{"formula": "gaseous HNMe2⁺", "case": "doublet, cation of: dimethylamine", "xc": "ωB97X-D3(BJ)", "net Hirshfeld charge on each CH3 fragment [e]": 0.34, "stockholder (Hirshfeld) charge on the NH group [e]": 0.31, "Hirshfeld spin per CH3 unit": 0.15, "Hirshfeld spin population of the NH fragment": 0.70}
{"formula": "gaseous tBu-dad", "case": "name: 1,4-di-tert-butyl-1,4-diazabutadiene", "xc": "ωB97X-D3(BJ)", "net Hirshfeld charge on each CH3 fragment [e]": 0.02, "Hirshfeld charge on each C atom that bears no H [e]": 0.03, "per-atom N Hirshfeld charge [e]": -0.17, "net Hirshfeld charge on each CH fragment [e]": 0.09}
{"formula": "gaseous Hthd", "case": "name: 2,2,6,6-tetramethyl-3,5-heptanedione (enol)", "xc": "ωB97X-D3(BJ)", "net Hirshfeld charge on each CH3 fragment [e]": 0.02, "least positive Hirshfeld partial charge on a single carbon atom bearing no hydrogen [e]": -0.01, "highest Hirshfeld charge among C atoms not bonded to H [e]": 0.14, "stockholder (Hirshfeld) charge on the OH group [e]": -0.03, "stockholder (Hirshfeld) charge on the CH group [e]": -0.09, "Hirshfeld charge on the O atom not bonded to H [e]": -0.24}
{"formula": "gaseous tBuI", "case": "name: tert-butyl iodide", "xc": "ωB97X-D3(BJ)", "net Hirshfeld charge on each CH3 fragment [e]": 0.02, "Hirshfeld charge on the C atom not bonded to H [e]": 0.00, "Hirshfeld partial charge on iodine [e]": -0.06}
{"formula": "gaseous HNsBu2", "case": "name: di-sec-butylamine", "xc": "ωB97X-D3(BJ)", "net Hirshfeld charge on each CH3 fragment [e]": -0.01, "net Hirshfeld charge on each CH2 fragment [e]": 0.00, "minimum Hirshfeld group charge q(CH) [e]": 0.03, "maximum Hirshfeld partial charge among the CH groups [e]": 0.05, "stockholder (Hirshfeld) charge on the NH group [e]": -0.09}
{"formula": "gaseous tBu⁺", "case": "singlet, cation of: tert-butyl radical", "xc": "ωB97X-D3(BJ)", "net Hirshfeld charge on each CH3 fragment [e]": 0.26, "Hirshfeld charge on the C atom not bonded to H [e]": 0.23}
{"formula": "gaseous Et2S2⁺", "case": "doublet, cation of: diethyl disulfide", "xc": "ωB97X-D3(BJ)", "net Hirshfeld charge on each CH3 fragment [e]": 0.11, "net Hirshfeld charge on each CH2 fragment [e]": 0.13, "per-atom S Hirshfeld charge [e]": 0.26, "Hirshfeld spin per CH3 unit": 0.02, "Hirshfeld spin per CH2 unit": 0.03, "Hirshfeld ρs per S atom": 0.46}
{"formula": "gaseous iPrCp", "case": "name: isopropylcyclopentadienyl radical", "xc": "ωB97X-D3(BJ)", "net Hirshfeld charge on each CH3 fragment [e]": 0.02, "minimum Hirshfeld group charge q(CH) [e]": -0.06, "maximum Hirshfeld partial charge among the CH groups [e]": 0.03, "Hirshfeld charge on the C atom not bonded to H [e]": 0.03, "lowest integrated Hirshfeld spin density on a single CH3 group": 0.00, "maximum Hirshfeld spin population on a single CH3 group": 0.03}
{"formula": "gaseous NEt3⁺", "case": "doublet, cation of: triethylamine", "xc": "ωB97X-D3(BJ)", "net Hirshfeld charge on each CH3 fragment [e]": 0.12, "net Hirshfeld charge on each CH2 fragment [e]": 0.18, "Hirshfeld partial charge on nitrogen [e]": 0.10, "Hirshfeld spin per CH3 unit": 0.05, "Hirshfeld spin per CH2 unit": 0.07, "unpaired spin population on nitrogen from Hirshfeld analysis": 0.65}